DFT results

formula  system  method  remark  substrate work function before coating [eV]
clean copper (111) surface  ordered monolayer of the thiol C6HF5S (R-SH → RS* + ½ H2, R = pentafluorophenyl), molecular coverage 2.6 nm⁻², 1 per periodic cell  rev-vdW-DF2  not checked against measurements  5.08